DFT results

Formula & System & Theory & Remark & Result \\
\hline
diamond (C) & iron substitutional (FeC), charge +1, spin 1/2, about D2d symmetry, nucleus: C with 4 C at 1.51 to 1.55 Å, 2.54 Å from the atom with the most spin, mean of 4 alike & DD-PBE0 on HSE06 geometries & - & carbon-13 contact hyperfine coupling 19.2 MHz; axial component b of the carbon-13 hyperfine tensor (A∥ = a + 2b) 2.74 MHz; integrated spin magnetization in the atom's Voronoi volume 0.015 electrons \\
4H-SiC & sulfur–sulfur defect pair (SC–SC), 4H polytype, charge +1, spin 1/2, on the hexagonal site of C and the quasi-cubic site of C, about Cs symmetry, nucleus: C with 4 Si at 1.84 to 1.89 Å, 1.84 Å from the atom with the most spin & r2SCAN on HSE06 geometries & in a test radical the isotropic part was over 25% off the all-electron value & carbon-13 contact hyperfine coupling 43.2 MHz; axial component b of the carbon-13 hyperfine tensor (A∥ = a + 2b) 1.40 MHz \\